SiMe2(NMe2)2 adsorbed on bare TiN(111), ending in Ti, coverage 1.08 per nm², intact by vdW-DF2 (remark: at best metastable, as a reacted form is lower in r2SCAN+rVV10) -> shortest bond from adsorbate N to surface Ti 2.56 angstrom